Simulation summary

We ran LDA on 4H-SiC (relaxed from P63mc) (remark: doubtful: it includes the strain energy of another functional's geometry) and found that its energy relative to the P3m1 structure is -0.03 meV/atom.